Calculated properties

Cu4In3AlO8 [C2/m], neutral V_In center (site 1 of 2), calculated in a cell of 32 atoms / GGA-PBEsol / net spin moment of the cell 3 μB / largest spin moment on one atom 0.320 μB
BeAs2 [P21/c], neutral V_As center (site 3 of 4), calculated in a cell of 48 atoms / r²SCAN / net spin moment of the cell 1 μB / largest spin moment on one atom 0.252 μB
wolframite indium orthotantalate [P2/c], Ni_In center, 1 of 4 replaced / GGA-PBEsol / net spin moment of the cell 1 μB / largest spin moment on one atom 0.768 μB
CaFeSbO5 [C2/c], Mn_Fe center, 1 of 4 replaced / r2SCAN+rVV10 / net spin moment of the cell 1 μB / largest spin moment on one atom 3.829 μB
Fr4TeO5 [I4], V substituting for Te, 1 in 4 / r2SCAN+D3(BJ)-ATM / net spin moment of the cell 1 μB
LiLa2FeO6 [R-3], Re substituting for Fe, 1 in 4 / r²SCAN (remark: not the ground state) / net spin moment of the cell 7 μB / largest spin moment on one atom 1.993 μB
orthorhombic barium silicide, Cl_Si center (site 1 of 3), 3.12% Cl doping / DFT-LDA / net spin moment of the cell 0.999 μB / largest spin moment on one atom 0.070 μB
Mg5MnS6 [C2/m], neutral Mg vacancy (site 2 of 3), 36-atom cell / DFT-LDA / net spin moment of the cell 13 μB / largest spin moment on one atom 4.668 μB
C40 chromium disilicide, Cu_Si center, 1 of 18 replaced / HSE / net spin moment of the cell 3 μB / largest spin moment on one atom 1.178 μB
In7N2PAs4 [Imm2], neutral In vacancy (site 5 of 7), 28-atom cell / HSE (remark: doubtful: a missing or small moment may come from starting with too little spin, or none) / net spin moment of the cell 0.000 μB / largest spin moment on one atom 0.000 μB
Na3Fe3Se6H2O22 [P1], close dopant pair / GGA-PBEsol / net spin moment of the cell 13 μB / largest spin moment on one atom 3.786 μB
MgZrNb2O8 [C2], neutral Mg-on-Nb antisite (site 1 of 2), 24-atom cell / AK13 / net spin moment of the cell 2.999 μB / largest spin moment on one atom 0.670 μB